Calculations on Ag2 Ba1 Ga1 (R-3m) (biaxial ε_∥ = +0.5%, (0001) plane) with DFT (LDA) yield a D(E) averaged from about 0.2 eV below to about 0.2 eV above E_F of 0.547 states/eV per atom.